{"formula": "HoYCBr2", "sg": "No. 156", "xc": "r2SCAN+rVV10", "volume per atom [Å3/atom]": 23.4}
{"formula": "Tl3IBrF", "sg": "P21/m", "xc": "r2SCAN+rVV10", "principal EFG component V_zz at the I site [×10²¹ V/m²]": -6.59, "(V_xx − V_yy)/V_zz at the I site": 0.72, "magnitude of e²qQ/h at the I site [MHz]": 110, "highest I NQR frequency [MHz]": 30.4, "principal EFG component V_zz at the Br site [×10²¹ V/m²]": -2.16, "(V_xx − V_yy)/V_zz at the Br site": 0.89}
{"formula": "Zr2CoRu", "sg": "No. 225", "xc": "r²SCAN", "Fermi-level density of states [per eV per atom]": 0.41}
{"formula": "ZnGeF4", "sg": "No. 2", "xc": "r2SCAN+rVV10", "m_e* at 13° from [01−1] [m_0]": 0.50, "m_e* at 21° from [110] [m_0]": 0.80, "conduction-band effective mass 21° off the bc-plane normal [m_0]": 1.2}
{"formula": "Ac3AlVS7", "sg": "No. 173", "xc": "r²SCAN", "principal EFG component V_zz at the V site [×10²¹ V/m²]": -0.39, "(V_xx − V_yy)/V_zz at the V site": 0.00, "magnitude of e²qQ/h at the V site [MHz]": 0.492, "highest V NQR frequency [MHz]": 0.105}
{"formula": "Ca5Sb4", "sg": "No. 64", "xc": "r2SCAN+rVV10", "d_NN(Sb–Sb) [Å]": 2.86, "first-neighbor distance r(Ca–Sb) [Å]": 3.15}
{"formula": "Ti2At3Cl3", "sg": "No. 189", "xc": "r2SCAN+rVV10 shifted to the HSE06 gap", "calculated optical absorption onset relative to E_g [eV]": 0.04, "lowest photon energy with direct absorption coefficient α_dir ≥ 10 μm⁻¹ [eV]": 3.22, "direct optical absorption coefficient α at λ = 589 nm [per μm]": 0.00, "theoretical maximum power conversion efficiency of a 0.5 μm thick solar cell from direct absorption [%]": 14.8}
{"formula": "Mg2PtGa2", "sg": "C2/m", "xc": "r²SCAN", "elastic tensor component C11 [GPa]": 137, "elastic tensor component C12 [GPa]": 61.9, "elastic tensor component C13 [GPa]": 59.7, "elastic tensor component C22 [GPa]": 91.3, "elastic tensor component C23 [GPa]": 75.1, "elastic tensor component C33 [GPa]": 99.0}
{"formula": "CaRh2PdB", "sg": "No. 123", "xc": "r²SCAN", "bulk elastic modulus [GPa]": 157}
{"formula": "ordered Sc2BiSb0.5As0.5", "sg": "No. 10", "xc": "r2SCAN+rVV10", "orbital-resolved DOS at E_F for As 4p (eV⁻¹ per As atom)": 0.055}
{"formula": "Hf2Cu2Ga3", "sg": "C2/m", "xc": "r²SCAN", "d_NN(Cu–Cu) [Å]": 2.35, "first-neighbor distance r(Cu–Ga) [Å]": 2.40, "first-neighbor distance r(Hf–Ga) [Å]": 2.81}
{"formula": "Ba2Sn5Ge", "sg": "I4mm", "xc": "r²SCAN", "modulus of rigidity [GPa]": 14.2, "Young's modulus (Y) [GPa]": 37.4, "Poisson's ratio": 0.32, "density ρ [g/cm³]": 6.00, "bulk modulus of elasticity [GPa]": 33.3, "universal elastic anisotropy index": 0.50}
{"formula": "La3As2O7Br", "sg": "No. 136", "xc": "r²SCAN", "avg. Bader vol. (La) [Å3]": 18.7, "avg. Bader vol. (As) [Å3]": 19.4, "avg. Bader vol. (O) [Å3]": 14.1, "avg. Bader vol. (Br) [Å3]": 37.0}
{"formula": "Pd6GeBi", "sg": "No. 123", "xc": "r²SCAN", "avg. Bader vol. (Pd) [Å3]": 16.0, "avg. Bader vol. (Ge) [Å3]": 13.7, "avg. Bader vol. (Bi) [Å3]": 18.8}
{"formula": "ZnSnF4", "sg": "No. 1", "xc": "r2SCAN shifted to the HSE06 gap", "lowest photon energy with direct absorption coefficient α_dir ≥ 1 μm⁻¹ [eV]": 4.60, "calculated optical absorption onset relative to E_g [eV]": 0.09, "lowest photon energy with direct absorption coefficient α_dir ≥ 10 μm⁻¹ [eV]": 4.78, "direct optical absorption coefficient α at λ = 589 nm [per μm]": 0.00, "theoretical maximum power conversion efficiency of a 0.5 μm thick solar cell from direct absorption [%]": 0.0}
{"formula": "BaNi4P2", "sg": "No. 166", "xc": "r²SCAN", "formation energy from the elements [eV/atom]": -0.61}
{"formula": "ScSbS3", "sg": "No. 11", "xc": "r2SCAN+rVV10", "valence-band hole effective mass at an angle of 13° to a [m_0]": 0.35, "hole effective mass at 13° from the normal to the ab plane [m_0]": 0.81, "m_h* (∥ b) [m_0]": 1.2}
{"formula": "Y2Ru2In", "sg": "No. 71", "xc": "r²SCAN", "perceptual lightness L*": 78, "colour parameter a*": 0.00, "b* coordinate in CIELAB colour space": 1, "C*": 1}
{"formula": "SrCu2Zn", "sg": "No. 59", "xc": "r²SCAN", "maximum ρλ over the transport axes [×10⁻¹⁶ Ω m²]": 37.1}
{"formula": "SnSbO2Br", "sg": "No. 63", "xc": "r²SCAN", "volume per atom [Å3/atom]": 19.3}
{"formula": "Ca3Mg4Ag4", "sg": "Immm", "xc": "r²SCAN", "occupation n_4d per Ag atom": 9.9, "barycentre of the filled part of the Ag 4d band referenced to the Fermi energy [eV]": -5.27}
{"formula": "K2ScCrS4", "sg": "No. 10", "xc": "r²SCAN", "average Bader charge of K [e]": 0.79, "average Bader charge of Sc [e]": 1.89, "average Bader charge of Cr [e]": 1.44, "average Bader charge of S [e]": -1.23}
{"formula": "Mg2NiBr6", "sg": "No. 12", "xc": "r2SCAN+U+rVV10", "avg. Bader vol. (Mg) [Å3]": 5.8, "avg. Bader vol. (Ni) [Å3]": 11.3, "avg. Bader vol. (Br) [Å3]": 34.5}
{"formula": "ordered Hg0.5Cd0.5ReO4", "sg": "No. 12", "xc": "r2SCAN+rVV10", "hole density-of-states effective mass [m_0]": 11, "effective density of states at the valence band edge at room temperature [cm^-3]": 9.1e+20, "energy offset between the first and second valence bands [eV]": 1.28}